Simulation summary

## Ag₂HgGeS₂Se₂ (space group Fmm2)
optPBE-vdW results
remark: doubtful: it includes the strain energy of another functional's geometry
E_f: -0.2 eV atom⁻¹

## V₇Pt (space group I4/mmm)
r2SCAN+SOC results
remark: doubtful: it includes the strain energy of another functional's geometry
E_f: -0.3 eV atom⁻¹

## Zr₃Ir₂RhGa₃ (space group P6̄2m)
PBEsol results
E_f: -0.9 eV atom⁻¹

## TaRu₃Co₂Al₄ (space group Amm2)
r2SCAN results
E_f: -0.6 eV atom⁻¹

## Sn₄Sb₂Te₅Se₃ (space group P1)
PBEsol results
E_f: -0.2 eV atom⁻¹

## V₂MoGe₆ (space group C222)
MACE-MPA-0 (machine-learned potential) results
E_f: -0.2 eV atom⁻¹

## AuAg₈ (space group I4/mmm)
GAM results
remark: doubtful: it includes the strain energy of another functional's geometry
E_f: 0.0 eV atom⁻¹

## K₂SiAs₂ (space group Ibam)
MACE-MPA-0+D3(BJ) (machine-learned potential) results
E_f: -0.5 eV atom⁻¹

## Ge₃SiC (space group Cm)
MACE-MPA-0 (machine-learned potential) results
E_f: 0.3 eV atom⁻¹

## MnCo₃Ru₂ (space group Amm2)
MS-PBEl results
remark: doubtful: it includes the strain energy of another functional's geometry
E_f: 0.2 eV atom⁻¹

## Pd₃Au₃Cu₂ (space group Immm)
PBEsol results
E_f: -0.1 eV atom⁻¹

## hexagonal BaTiO3 (space group P63/mmc)
vdW-DF-C09 results
remark: doubtful: it includes the strain energy of another functional's geometry
E_f: -3.6 eV atom⁻¹
observed: BaTiO3 (P4mm): formation enthalpy = -397.6 kcal/mol (298 K)